formula & case & functional & remark & result \\
\hline
Ge(100)-(2×1), with one OH and one H on each dimer, and every OH on the same side of the row & C atom (in C2H5Zn; bonded to 3 H and C) of the adsorbed product of the step O-H* + ZnEt2 → O-ZnEt* + C2H6, coverage 0.78 per nm² & r2SCAN+rVV10 & the product may have lower forms & d(C–H) 1.09 Å; C–C bond length 1.53 Å; height relative to the topmost heavy atom of the surface before adsorption 2.1 Å \\
α-cristobalite SiO2(101) with 2.4 OSiMe3 and 2.4 OH per nm² & C atom (in a molecule with no bond to the surface; bonded to 3 H and O; C-O 1.41 Å) of intact adsorbed Hf(OMe)4, coverage 0.61 per nm² & r2SCAN+rVV10 & one of several forms of this termination & d(C–H) 1.09 Å; height relative to the topmost heavy atom of the surface before adsorption -1.1 Å \\